compound, symmetry, system, method, remark, result
PSi3Te4Y8, R-3m, "neutral vacant Te site (site 2 of 2), 32 atoms per supercell, pure elements as reference", r²SCAN, -, E_form 4.28 eV
MnMoP2(11-20), P63/mmc, thickness t = 8.0 Å, PBEsol, doubtful, work function Φ 4.62 eV
Al2AuSc3, P4/mmm, -, AM05, doubtful: it includes the strain energy of another functional's geometry, formation enthalpy -0.56 eV per atom
CaMgP2Se6, R3, -, HSE06+D3, -, calculated band gap 3.16 eV
Co2Fe3Pt5, P2/m, -, EAM (force field), -, bulk modulus 222 GPa
BrF3PdRb2(110), Amm2, thickness t = 7.2 Å, r²SCAN+rVV10, "doubtful: the cells may differ in a second way, such as a distortion that only some of them made, so their differences needn't come from the stated change", calculated E_g^dir 1.955 eV
Au4In3Pd2(001), C2/c, thickness t = 7.6 Å, PBEsol, -, work function Φ 4.70 eV
Al5Co4Ta, P4/mmm, -, vdW-DF, doubtful: it includes the strain energy of another functional's geometry, formation enthalpy -0.46 eV per atom
Ga3Mg4Pt2(100), C2/m, thickness t = 13.6 Å, HSE06, -, work function Φ 3.10 eV
Ga2MgN4Si, I-42m, "Cd at the Ga position, site fraction 1/10", r²SCAN, -, total spin moment m_s of the cell 1 μ_B; maximum local spin moment 0.128 μ_B
Mo3PdRh5Zr9, P-31m, near configuration, r²SCAN, -, unit cell dimension a 8.080 Å; cell parameter along the c axis 11.40 Å; closest separation of the Pd atom pair 4.665 Å
Ba2MgZn3Si4, P-4m2, -, HSE06, -, density of states within about 0.4 eV of the Fermi energy 0.190 states/eV per atom